Simulation summary

Crystal	System	Method	Remark	Most stable charge state for E_F at the bixbyite In2O3 VBM [e]	Most stable charge state for E_F at the bixbyite In2O3 CBM [e]
O_i near the a-Al2O3/bixbyite In2O3(001) interface	z = 0.4 Å into a-Al2O3 (z = 0 at interface 2), bonding neighbors: q = +2, 2 Al + 1 In, and q = -2, 4 Al	TASK	one site in one model; shallow levels aren't counted; the defect moves or rebonds away from this site; its depth differs with its charge	1	-2